compound; symmetry; system; functional; result
Th2AlSi2; Immm, #71; -; the RPA on the volume (on r2SCAN's orbitals); volume by the RPA 22.41 Å³ per atom
LiPtAl2; Fm-3m, #225; (110) surface; r2SCAN; work function 3.73 eV